Compound	Symmetry	System	Method	Remark	Result
HfNbSnS6	P3m1	Ta substituting for Hf, 1 in 4	r²SCAN+D3(BJ)	-	substitution energy 2.06 eV
GeCrTe3	-	ultrathin sheet	DFT (r2SCAN)	-	electron affinity 4.44 eV
HfIrSi2	No. 31	(100) facet, 6.1 Å film	revPBE	-	density of states within about 0.2 eV of the Fermi level 0.533 states/eV per atom
ZnI2	-	Se substituting for I in a sheet, 1 in 24	DFT (r2SCAN)	-	net spin moment of the cell 1 μB; largest spin moment on one atom 0.418 μB
Li2TaNbO6	No. 146	neutral missing Li atom (site 1 of 2), 40-atom cell	DFT (PBE)	-	net spin moment of the cell 1 μB; largest spin moment on one atom 0.131 μB
WMoN	No. 109	(110) facet, 4.5 Å film	DFT (PBEsol)	-	mean distance to the nearest neighbour 1.971 Å; distance between the film's outermost nuclei 3.213 Å; shortest distance between two atoms 1.927 Å
In2Al2PAs3	No. 160	neutral missing Al atom (next to 1 As and 3 P), 32-atom cell, from the pure elements	DFT-LDA	-	defect formation energy 3.46 eV
Ni3Ga	No. 221	(111) facet, 4.1 Å film	DFT (PBEsol)	-	density of states within about 0.2 eV of the Fermi level 1.280 states/eV per atom; spin polarisation near the Fermi level -58.29 %; largest spin moment on one atom 0.380 μB
PbIBr	-	ultrathin sheet	r²SCAN+rVV10	doubtful: the cell and its end members may not have kept one structure	energy of mixing from PbI2 and PbBr2 as such sheets 2.497 meV/atom
Ag3CuI4	No. 215	-	DFT (PBE)	-	energy of formation -0.33 eV/atom
Sn2Ge2HfSi3O16	No. 25	-	DFT (PBE)	doubtful: it includes the strain energy of another functional's geometry	energy of mixing from SnGeSi2O8 and SnGeHf2O8 in the Imm2 structure 32.62 meV/atom
Ti2GaAs3	No. 187	P substituting for As (next to 3 Ga and 3 Ti), 1 in 12	DFT (r2SCAN)	-	density of states within about 0.4 eV of the Fermi level 0.580 states/eV per atom